Crystal & Case & Method & Remark & O 1s binding energy (referenced to the vacuum level of the adsorbate-free surface, calibrated to one measured line) [eV] & O 1s BE shift from the substrate signal [eV] & Relaxation contribution to the O 1s chemical shift with respect to the substrate peak [eV] \\
\hline
amorphous HfO$_{2}$ with 6.7 F atoms/nm² & surface O atom (bonded to O and 3 Hf; 4.7 Å below the adsorbate-free surface's top heavy atom; one of 2 alike) beside reacted ClF3 (split into ClF2 (on Hf) and F (on Hf)), θ = 0.84 nm⁻² & r2SCAN ΔSCF on r2SCAN+rVV10 geometries & its lab check passed, but had no case like this; one small patch, and a learned potential made the glass; the surface is metastable, as it has a lower form; other products may be lower; less sure, as electrons probably drifted into a level that the hole pulls down & 538.07 & 2.44 & 0.14 \\